Simulation summary

amorphous In-Ga-Zn oxide (In:Ga:Zn = 4:1:1), O atom (bonded to 2 In and 1 Ga; 2.25 Å from the defect) at interstitial H (charge +1; as a hydroxyl; nearest metals In at 2.5 Å, In at 2.6 Å, In at 2.8 Å, Ga at 3.1 Å and In at 3.1 Å) / LAK on r²SCAN geometries (remark: such values missed their lab check; a learned potential made the glass) / C_Q (e²qQ/h) of ¹⁷O 3.82 MHz
HfO2 with the antipolar Pbca structure, epitaxially strained to the (111) plane of the polar phase at 0% biaxial strain, in its own lowest-energy orientation / HSE06 on r²SCAN+rVV10 geometries (remark: not checked against measurements) / offset of the highest occupied level from that of the polar Pca2_1 film, aligned at the anions -0.12 eV / conduction band minimum relative to that of the polar Pca21 film (aligned at the anions) -0.21 eV
reaction of adsorbed cyclo[C(CH)CHCHCHCH] with adsorbed O to adsorbed cyclo[C(C)CHCHCHCH] and OH on Ir(211) / rev-vdW-DF2 (remark: this method missed its lab check) / activation barrier with respect to the separately adsorbed reactants 1.39 eV
amorphous Si3N4, surface groups: 4.3 NH2/nm² + 4.3 NH/nm², tricarbonyl(2,3-dimethylbutadiene)ruthenium adsorbed on a full inhibitor layer of acetic acid (bound by AcOH + NH2* → C2H3O2* + NH3; 4.3 per nm²), 1.16 nm² supercell, gas pressure 10 Pa / transition-state theory on rev-vdW-DF2//r²SCAN+rVV10 (remark: not checked against measurements; one patch of a glass that a learned potential made; the slab has a lower form; with estimated vibrations) / log10 θ_mol,eq (fractional, non-reactive) at 250 °C -9.5
amorphous SiO2 with 4.1 OH/nm², reaction Ru(cymene)(chd) → Ru(cymene)* + chd (with further changes of bonds; Ru(cymene)(chd) = (1,3-cyclohexadiene)(p-cymene)ruthenium), lateral cell area: 1.45 nm² / HSE06-D3(BJ)//r²SCAN+rVV10 (remark: not checked against measurements; one patch of a glass that a learned potential made; other bonds change too; the slab has a lower form) / overall energy change of reaction from isolated reactants to isolated products 0.97 eV
B diffusion in θ-CuAl2 toward the Al-terminated (001) surface, 1.4 B nm⁻², initial state: lowest-energy site 2.15–4.3 Å deep, final state: lowest-energy site ≤ 2.15 Å deep / r²SCAN+rVV10 + harmonic transition-state theory on rescaled rev-vdW-DF2 geometries and vibrations (remark: not checked against measurements) / log10 k (k in s⁻¹) at 200 °C 6.0 / log10 k (k in s⁻¹) at 300 °C 7.2 / log10 k (k in s⁻¹) at 400 °C 8.1
XeF2 adsorbed on bare Ru(0001), coverage 0.99 per nm², reacted: split into Xe (on Ru) and 2 × F (on Ru), 2 Xe-F bonds opened / rev-vdW-DF2 (remark: the same calculation in r2SCAN+rVV10 missed its lab check) / E_ads for reactive adsorption from the gas phase (negative if exothermic) -4.85 eV
Hf(NMe2)4 adsorbed on Si0.5Ge0.5(100), with OH on each dimer's Si and H on its Ge, on alternate sides of the row, coverage 0.82 per nm², intact / rev-vdW-DF2//r²SCAN+rVV10 (remark: not checked against measurements; one random arrangement of the alloy; at best metastable, as a reacted form is lower in r2SCAN+rVV10) / adsorption energy (negative if bound) -1.04 eV
gaseous TeO, name: tellurium monoxide / ωB97M-V//ωB97X-D3(BJ) (remark: not checked against measurements) / first vertical ionization energy 9.35 eV / adiabatic ionisation potential (AIP) 9.33 eV / EA_v 1.63 eV / vertical detachment energy of the anion 1.81 eV
NH3 adsorbed on Al/Rh-terminated RhAl(110), simulation cell of 1.01 nm² in the surface plane / rev-vdW-DF2 / surface work function at 4.0 adsorbates/nm² 2.71 eV / average net Bader charge on each adsorbate at 4.0 nm^-2 -0.04 e / surface work function at 4.9 adsorbates/nm² 2.59 eV / average net Bader charge on each adsorbate at 4.9 nm^-2 -0.02 e
Fe_Se in free-standing monolayer 2H-MoSe2 / hybrid DFT (HSE06) (remark: such sites, shapes and spins missed their lab check) / dNN(Fe–Mo), q = -1 2.61 angstrom / Fe Bader charge, charge state -1 0.43 e
tungsten disilicide (WSi2) (I4/mmm, No. 139), freestanding nanowire (growth direction [001], diameter 1.03 nm), 48-atom W16Si32 repeat unit, axial transport at 300 K / PBEsol on rescaled r²SCAN geometries (remark: not checked against measurements) / ballistic quantum conductance at ΔEF = -0.2 eV 11.5 G₀ / ballistic quantum conductance at ΔEF = -0.1 eV 8.55 G₀ / ballistic quantum conductance at ΔEF = +0.1 eV 5.77 G₀ / ballistic quantum conductance at ΔEF = +0.2 eV 7.03 G₀
initially bare cubic TaN(100), after replacing 1.3 N per nm² by O, reaction N(surface) + 1/2 O2(g) → O(surface) + 1/2 N2(g), lateral cell area of 0.77 nm² / rev-vdW-DF2//r²SCAN+rVV10 (remark: not checked against measurements; a rebuilt layer, which a real surface needn't reach; r2SCAN+rVV10's magnetism here may be an artefact; the starting surface has a lower form) / cumulative average reaction energy up to this coverage, starting from zero -2.44 eV
α-Al2O3 (R-3c), interstitial Rh, net spin 0 μB at charge +3 and 1 μB at charge +2, in a metastable form at charge +3 / DFT (r2SCAN) (remark: from an extrapolated curve; such barriers missed their lab check, and real ones can be far lower) / electron capture barrier Eb (classical, CCD, initial charge state q = +3) 1.80 eV
clean Ge(001)-2×1 with −1.5% in-plane biaxial strain, reaction AsH3(g) → AsH2* + H* (dissociative adsorption) at the two atoms of one dimer (bare Ge and bare Ge), 2.48 nm² slab cell / r²SCAN+rVV10 / ZPE contribution to the surface reaction barrier Ea, referenced to the adsorbed reactant -0.09 eV / ΔZPE of the transition state relative to the separated reactants -0.03 eV / zero-point vibrational contribution to ΔE_ads in the pre-reaction state 0.06 eV / ΔZPE of reaction (separated reactants → product) 0.04 eV
indium gallium zinc oxide (ZnInGaO4) (R3m, No. 160), Ge_{Ga} center, ordered cell, q = +1, no phonon-electron scattering, n_def = 1e20 cm⁻³, isotropic average / PBEsol (partly with r²SCAN force constants) + T-matrix and Boltzmann transport (remark: the same calculation in r2SCAN missed its lab check on dopants that give free carriers; the defect's scattering is probably a little low; the real, disordered material conducts heat much less well) / 300 K lattice thermal conductivity with phonon MFPs boundary-limited to 20 nm 5.35 W/(m·K) / 300 K lattice thermal conductivity with phonon MFPs boundary-limited to 100 nm 9.60 W/(m·K) / 300 K lattice thermal conductivity with phonon MFPs boundary-limited to 1000 nm 16.3 W/(m·K)